DFT results

In-Ga-O in the amorphous phase (In:Ga at. ratio 1:5), O atom (of a hydroxyl; neighbours Ga at 1.99 Å (which has 5 O), Ga at 1.99 Å (4 O), Ga at 2.03 Å (5 O); H at 0.998 Å; 1.0 Å from the defect) at an O vacancy with two H 4.2 and 7.2 Å away (charge +2; as one H on metal and a hydroxyl; the missing O was bonded to 3 Ga; the metals nearest to the vacant site are Ga at 1.9 Å, Ga at 2.2 Å, Ga at 2.3 Å, Ga at 3.0 Å and Ga at 3.0 Å); HSE06 on r2SCAN geometries (remark: such values missed their lab check; a learned potential made the glass); nuclear quadrupole coupling constant C_Q of ¹⁷O -4.04 MHz; electric field gradient asymmetry parameter 0.54
amorphous InGaZnO_x (In/Ga/Zn molar ratio 1/3/6), O atom (bonded to 1 In, 1 Ga and 1 Zn; 3.14 Å from the defect) at an O vacancy holding one H (charge +1; as H on metal; the missing O was bonded to 1 In, 1 Ga and 2 Zn; nearest metals Zn at 1.9 Å, Zn at 2.0 Å, Ga at 2.4 Å, In at 2.4 Å and Zn at 2.9 Å); HSE06 on r2SCAN geometries (remark: such values missed their lab check; a learned potential made the glass); nuclear quadrupole coupling constant C_Q of ¹⁷O 3.56 MHz
amorphous InGaZnO_x (In/Ga/Zn molar ratio 1/1/2), O atom (bonded to 1 Ga and 2 Zn at 1.82 to 1.89 Å) (the lower in coupling of 2 such), sample 7, generated by quenching, no defect introduced; HSE06 on r2SCAN geometries (remark: such values missed their lab check; a learned potential made the glass); nuclear quadrupole coupling constant C_Q of ¹⁷O 4.02 MHz
amorphous Ga-Zn oxide (Ga:Zn = 2:1), O atom (bonded to 2 Ga and 1 Zn; 3.13 Å from the defect) at an O vacancy holding one H (charge -1; as H on metal; the missing O was bonded to 2 Ga and 1 Zn; nearest metals Ga at 1.4 Å, Zn at 1.8 Å, Ga at 2.2 Å, Ga at 3.1 Å and Ga at 3.2 Å); HSE06 on r2SCAN geometries (remark: such values missed their lab check; a learned potential made the glass; metals trap two of the electrons); nuclear quadrupole coupling constant C_Q of ¹⁷O 4.27 MHz
In-Ga-O in the amorphous phase (In:Ga at. ratio 1:1), O atom (bonded to 2 In and 1 Ga at 1.97 to 2.06 Å), sample 5, generated by quenching, no defect introduced; HSE06 on r2SCAN geometries (remark: such values missed their lab check; a learned potential made the glass); nuclear quadrupole coupling constant C_Q of ¹⁷O 4.33 MHz
In-Ga-O in the amorphous phase (In:Ga at. ratio 1:2), O atom (bonded to 3 Ga; 3.94 Å from the defect) at an O vacancy (charge 0; the missing O was bonded to 1 In and 2 Ga; nearest metals Ga at 1.7 Å, In at 1.8 Å, Ga at 2.4 Å, Ga at 3.4 Å and Ga at 3.4 Å); LAK on r2SCAN geometries (remark: such values missed their lab check; a learned potential made the glass; it may ionize in a larger cell); nuclear quadrupole coupling constant C_Q of ¹⁷O 5.92 MHz
a-InGaZnO4 (low density, 4.75 g/cc), O atom (bonded to 1 Ga and 2 Zn; 2.67 Å from the defect) at an O vacancy holding two H (charge 0; as two H on metals; the missing O was bonded to 1 In and 3 Zn; nearest metals Zn at 1.8 Å, In at 1.9 Å, Zn at 2.0 Å, Zn at 3.2 Å and Zn at 3.2 Å); DFT-r2SCAN (remark: such values missed their lab check; a learned potential made the glass; includes a lasting rearrangement of the glass); nuclear quadrupole coupling constant C_Q of ¹⁷O 5.35 MHz; electric field gradient asymmetry parameter 0.42
In-Zn-O in the amorphous phase (In:Zn at. ratio 5:1), O atom (bonded to 4 In; 3.15 Å from the defect) at interstitial H (charge +1; as a hydroxyl; nearest metals In at 2.6 Å, In at 2.8 Å, In at 2.9 Å, In at 2.9 Å and In at 3.1 Å); LAK on r2SCAN geometries (remark: such values missed their lab check; a learned potential made the glass); nuclear quadrupole coupling constant C_Q of ¹⁷O 2.34 MHz